ScSn2SbO8 in P2, monoclinic / r2SCAN meta-GGA / electron effective mass m*: 0.34 m₀
BaGa2Ge2O8 in C2/c, monoclinic / r2SCAN meta-GGA / electron effective mass m*: 0.42 m₀
Ca2RuH6 in Fm-3m / r2SCAN meta-GGA / electron effective mass m*: 0.72 m₀
chalcopyrite CuFeS2 / r2SCAN+rVV10 / electron effective mass m*: 1.57 m₀
Cs2Sn2O3 (cesium tin oxide) in R-3m, rhombohedral / r2SCAN meta-GGA / electron effective mass m*: 0.45 m₀
MgGa2Si2O8 in Cmce, orthorhombic / r2SCAN meta-GGA / electron effective mass m*: 0.36 m₀
ferroelectric LiNbO3 in R3c / r2SCAN meta-GGA / electron effective mass m*: 1.72 m₀
GaAsO4 in I-4 / r2SCAN meta-GGA / electron effective mass m*: 0.51 m₀
PdIBr in Pc, monoclinic / r2SCAN+rVV10 / electron effective mass m*: 0.50 m₀
Na2Sn2S3 (sodium tin sulfide) in C2/m, monoclinic / r2SCAN meta-GGA / electron effective mass m*: 1.14 m₀
CsAg3Se2 (cesium silver selenide) in C2/m, monoclinic / r2SCAN+rVV10 / electron effective mass m*: 0.21 m₀
CdI2-type GeI2 / r2SCAN+rVV10 / electron effective mass m*: 0.34 m₀
CaGe2As2S2 in P-3m1, trigonal / HSE06 with spin-orbit coupling where it matters / electron effective mass m*: 0.10 m₀
LiNbO2 (lithium niobium oxide) in P63/mmc, hexagonal / r2SCAN meta-GGA / electron effective mass m*: 2.71 m₀
Rb3YP2 (rubidium yttrium phosphide) in Ibam, orthorhombic / r2SCAN meta-GGA / electron effective mass m*: 0.43 m₀
ZrSe2S in P21/m, monoclinic, carriers: electrons / HSE06 with spin-orbit coupling where it matters / electron effective mass m*: 0.27 m₀